Calculated properties

Hg2STe (P3m1), +2% uniaxial strain along [0001], other dimensions held by PET-OMat-S (machine-learned potential) (remark: without LO-TO splitting) -> highest phonon wavenumber at q = 0 (without LO–TO splitting) 211 cm-1
YCuTe2 (P3m1), +2.4% biaxial strain in the (10-10) plane, other dimensions held by DFT (LDA) -> strain energy per atom 13.08 meV per atom, average in-plane stress (tensile positive) 3.125 GPa
orthorhombic GdFePt (Imma) by DFT-r2SCAN -> net magnetic moment μ 3.21 μ_B/atom
trigonal GaAlP₂ (P3m1) by DFT-PBEsol -> mass density 3.246 g/cm^3, mean nearest-neighbour distance 2.359 angstrom, lattice parameter a 3.847 angstrom, c-axis lattice parameter 12.66 angstrom, average distance from the P site to its 4 nearest neighbors 2.362 angstrom